Computed values

We ran transition-state theory with Eckart tunneling on PBE0-D3(BJ)//ωB97X-D3(BJ) on the gas-phase insertion SiH(N(CH3)2)3 + GeH2 → CH3N(CH3)Si(GeH3)(N(CH3)2)N(CH3)CH3 (remark: the same calculation in ωB97M-V missed its lab check on rates; overstated, as the saddle lies below the reactants; may be far slower at low pressure) and found that its log10 of the rate constant in cm³ molecule⁻¹ s⁻¹ (100 °C, high-pressure limit) is -9.5, its log10 of the rate constant in cm³ molecule⁻¹ s⁻¹ (200 °C, high-pressure limit) is -9.6, its log10 of the rate constant in cm³ molecule⁻¹ s⁻¹ (300 °C, high-pressure limit) is -10.0 and its log10 of the rate constant in cm³ molecule⁻¹ s⁻¹ (400 °C, high-pressure limit) is -10.6.
We ran transition-state theory with Eckart tunneling on r²SCAN-D4//ωB97X-D3(BJ) on the homogeneous gas-phase protolytic reaction between SiH₂I₂ and HN(CH₃)₂ producing SiHI₂N(CH₃)₂ and H₂ (remark: the same calculation in ωB97M-V missed its lab check on rates) and found that its log10 of the rate constant in cm³ molecule⁻¹ s⁻¹ (100 °C, high-pressure limit) is -28.3, its log10 of the rate constant in cm³ molecule⁻¹ s⁻¹ (200 °C, high-pressure limit) is -25.6, its log10 of the rate constant in cm³ molecule⁻¹ s⁻¹ (300 °C, high-pressure limit) is -23.8 and its log10 of the rate constant in cm³ molecule⁻¹ s⁻¹ (400 °C, high-pressure limit) is -22.4.